First-principles data

At the r2SCAN level, LiCrSe2 [R3m] shows a hole effective mass m$_h$* harmonically averaged over directions of 0.764 m0 and a largest local spin magnetic moment μ$_{spin}$ of 3.050 Bohr magnetons.

At the r2SCAN level, Ag2HgGeS2Se2 [C2] (remark: doubtful) shows a hole effective mass m$_h$* harmonically averaged over directions of 0.292 m0.

According to rVV10, Te$_5$Se$_3$O$_{18}$ [No. 146] (remark: doubtful) has a hole effective mass m$_h$* harmonically averaged over directions of 2.600 m0.

According to mBJ, Cd$_3$BeS$_2$Te$_2$ [No. 42] has a hole effective mass m$_h$* harmonically averaged over directions of 0.509 m0.

At the r2SCAN level, HgSrBaP$_2$ [No. 36] shows a hole effective mass m$_h$* harmonically averaged over directions of 0.298 m0.

According to PBEsol, K2MgH3F [Immm] has a hole effective mass m$_h$* harmonically averaged over directions of 1.624 m0, a G$_{VRH}$ of 19.73 GPa, a Young's modulus (Voigt–Reuss–Hill average) of 48.02 GPa, a ν$_{VRH}$ of 0.217 and a polycrystalline longitudinal elastic wave velocity v$_l$ of 5.326 km s⁻¹.

At the r²SCAN+rVV10 level, ZnLa$_2$O$_4$ [No. 139] shows a hole effective mass m$_h$* harmonically averaged over directions of 0.728 m0.

At the EV93 level, ScAlPAs [P3m1] shows a hole effective mass m$_h$* harmonically averaged over directions of 0.443 m0.

According to LDA, SnAlAgS$_4$ [No. 82] has a hole effective mass m$_h$* harmonically averaged over directions of 1.645 m0.

According to r2SCAN, TlRb$_2$KCl$_6$ [No. 148] (remark: doubtful) has a hole effective mass m$_h$* harmonically averaged over directions of 2.506 m0.

At the WC level, Ga$_2$CuLiO$_4$ [No. 187] (remark: doubtful) shows a hole effective mass m$_h$* harmonically averaged over directions of 7.725 m0.

According to r²SCAN+D3(BJ)-ATM, ScKTeSe [No. 1] has a hole effective mass m$_h$* harmonically averaged over directions of 0.390 m0.

According to LDA, aluminium monoxycarbide [No. 115] has a hole effective mass m$_h$* harmonically averaged over directions of 0.700 m0.

At the r2SCAN level, KCsTe [No. 166] (remark: doubtful) shows a hole effective mass m$_h$* harmonically averaged over directions of 4.720 m0.

According to PBEsol, KInMoWO8 [P3m1] (remark: doubtful) has a hole effective mass m$_h$* harmonically averaged over directions of 2.836 m0.

According to LDA, CdPb$_3$STe$_3$ [No. 160] (remark: doubtful: the gap is so narrow that the bands may be inverted) has a hole effective mass m$_h$* harmonically averaged over directions of 0.230 m0.